Computed values

Compound  Symmetry  Method  Energy of formation [eV per atom]
CdSnS3  R-3, #148  MACE-MPA-0 (machine-learned potential)  -0.41